Computed values

Within GGA-PBEsol, Bi on the Hg site (Bi_Hg) in ordered Hg0.5Zn0.5Se in No. 122 (1 of 10 replaced) is found to have a substitution energy of 1.1 eV.
Within r²SCAN, RhPd2Pt6 in No. 71 is found to have a volume of 15 Å³/atom.
Within BLYP, Sc2C3N6 in No. 12 is found to have a mean electron effective mass of 0.88 m_e.
Fe on the Be site (Fe_Be) in beta-beryllium monoxide (1 of 16 replaced) was studied in TPSS (remark: doubtful: it includes the strain energy of another functional's geometry), where its substitution energy equals 5.3 eV.